First-principles data

Calculations on adsorbed MoOI on Mo(110) with preadsorbed O at 6.2 atoms/nm² (1.12 nm² cell) with optB88-vdW//rev-vdW-DF2 (remark: the same calculation in rev-vdW-DF2 missed its lab check on clean surfaces; the layer rearranges into a higher form than its reference, and a lower one may exist) yield an E_ads (negative if bound) of -5.35 eV and a shift in adsorption energy vs. the clean surface (positive if weaker) of 1.08 eV.
Calculations on AlH(CH3)Br adsorbed on the Al-terminated (110) surface of γ-TiAl with rev-vdW-DF2 (remark: this method missed its lab check; some starts fell apart, so it may be short-lived) yield an E_ads (negative if bound) of -1.83 eV and a formation energy taking Al(s), HBr(g), CH4(g) and H2(g) as the reference states of -1.85 eV.
With rev-vdW-DF2, we obtain for atomic Cl adsorbed on Co/Si-terminated CoSi(100) precovered with 15.4 Si per nm² (1.17 nm² cell) (remark: this method missed its lab check on clean surfaces; the surface itself rearranges; the layer rearranges into a higher form than its reference, and a lower one may exist) an E_ads (negative if bound) of -3.65 eV and a shift in adsorption energy vs. the clean surface (positive if weaker) of -0.20 eV.
Calculations on COS adsorbed on the clean anatase TiO2(101) surface (coverage 0.86 per nm², intact) with HSE06-D3//r2SCAN+rVV10 (remark: not checked against measurements) yield an adsorption energy E_ads (negative = exothermic) of -0.51 eV.
Calculations on AlH3(NMe3) adsorbed on bare Ru(0001) (coverage 0.99 per nm², intact) with r2SCAN+rVV10 (remark: this method missed its lab check) yield an adsorption energy E_ads (negative = exothermic) of -4.70 eV.
Calculations on SiMe3F adsorbed on α-cristobalite SiO2(101) with 2.4 OSiMe3 and 2.4 OH per nm² (coverage 0.61 per nm², intact) with RPBE-D3//r2SCAN+rVV10 (remark: not checked against measurements; distant slab atoms move, so it may depend on the cell's size; one of several forms of this termination) yield an adsorption energy E_ads (negative = exothermic) of -0.36 eV.
With r2SCAN+rVV10, we obtain for HCl adsorbed on bare Cu(100) (coverage 0.99 per nm², intact) (remark: this method missed its lab check; at best metastable, as a reacted form is lower in r2SCAN+rVV10) an adsorption energy E_ads (negative = exothermic) of -0.30 eV.
With ωB97M-V//r2SCAN+rVV10, we obtain for Pt(MeCp)Me3 adsorbed on bare α-Al2O3(0001) (coverage 0.73 per nm², intact) (remark: not checked against measurements) an adsorption energy E_ads (negative = exothermic) of -1.31 eV.
Calculations on SiH4 on an initially clean (110) surface of NiAl (coverage 1.08 per nm², intact) with RPBE (remark: the same calculation in r2SCAN+rVV10 missed its lab check; partly dissociated, with a bond stretched by over 18%) yield an adsorption energy E_ads (negative = exothermic) of -0.38 eV.
Calculations on MgCp2 adsorbed on bare AlN(10-10) (coverage 1.08 per nm², intact) with RPBE-D3//r2SCAN+rVV10 (remark: not checked against measurements; partly dissociated, with a bond stretched by over 18%) yield an adsorption energy E_ads (negative = exothermic) of -3.38 eV.
Calculations on benzaldehyde adsorbed on Si(100)-(2×1), with one H on each dimer atom (coverage 0.85 per nm², intact) with r2SCAN+rVV10 (remark: not checked against measurements; at best metastable, as a reacted form is lower in r2SCAN+rVV10) yield an adsorption energy E_ads (negative = exothermic) of -0.42 eV.
With r2SCAN+rVV10, we obtain for CO on a single free h-BN sheet (coverage 0.74 per nm², intact) (remark: not checked against measurements) an adsorption energy E_ads (negative = exothermic) of -0.12 eV.
With ωB97M-V//r2SCAN+rVV10, we obtain for HF adsorbed on hydroxylated β-Ga2O3(010), with 5.8 terminal OH and 5.8 bridging OH per nm² (coverage 0.73 per nm², intact) (remark: not checked against measurements; at best metastable, as a reacted form is lower in r2SCAN+rVV10) an adsorption energy E_ads (negative = exothermic) of -0.74 eV.
With rev-vdW-DF2, we obtain for Mo(NtBu)2(NMe2)2 adsorbed on bare Co(0001) (coverage 0.68 per nm², intact) (remark: the same calculation in r2SCAN+rVV10 missed its lab check; partly dissociated, with a bond stretched by over 18%) an adsorption energy E_ads (negative = exothermic) of -2.34 eV.
Calculations on tricarbonyl(1,3-cyclohexadiene)ruthenium adsorbed on Si0.5Ge0.5(100)-(2×1), with one H on each dimer atom (coverage 0.82 per nm², intact) with rev-vdW-DF2//r2SCAN+rVV10 (remark: not checked against measurements; one random arrangement of the alloy) yield an adsorption energy E_ads (negative = exothermic) of -0.45 eV.
Calculations on benzene adsorbed on bare monoclinic WO3(001) (coverage 0.92 per nm², intact) with ωB97M-V//r2SCAN+rVV10 yield an adsorption energy E_ads (negative = exothermic) of -0.63 eV.